DFT results

Hf3S4Te2 (space group P-3m1); HISS; near-Fermi-level density of states (DOS, window half-width ≈ 0.4 eV): 0.101 states/eV per atom
Zr5TaZn4 (space group P4/mmm); DFT-PBEsol; mean atomic volume: 18 Å³ per atom
TiTa2Nb6 (space group C2/m), neutral titanium monovacancy, 36-atom cell, from the pure elements; PET-OMat-S (machine-learned potential); formation energy: 2.7 eV
Ni2Mo3O8 (space group P63mc), hydrogen incorporated on the oxygen sublattice (next to 2 Mo and 2 Ni), 1 in 16; PBEsol+SOC (remark: doubtful: the cells may differ in a second way, such as a distortion that only some of them made, so their differences needn't come from the stated change); maximum site-projected spin moment: 1.467 μB; maximum absolute site-resolved orbital moment m_orb: 0.254 μB
RuCo2Ni3Al6 (space group Pmm2), neutral nickel monovacancy (next to 8 Al, 2 Co, 3 Ni and 1 Ru), 24-atom cell; DFT-PBEsol (remark: doubtful); total spin magnetic moment of the cell: 0.000 μB; maximum site-projected spin moment: 0.000 μB
ordered Sc0.6In0.2Ga0.2N(010) surface (space group Imm2), 4.5 Å film; hybrid DFT (HSE06); valence band maximum below the vacuum level: 4.6 eV
ordered In0.5Ga0.5S0.25Se0.75 (space group Pm), two-dimensional crystal, 2 layers; rev-vdW-DF2; harmonic mean of the directional hole effective masses: 2.388 mₑ
FeNi5B4 (space group C2/m); DFT-PBEsol; near-Fermi-level density of states (DOS, window half-width ≈ 0.4 eV): 0.543 states/eV per atom; near-EF spin polarization: -14.95 %; maximum site-projected spin moment: 1.570 μB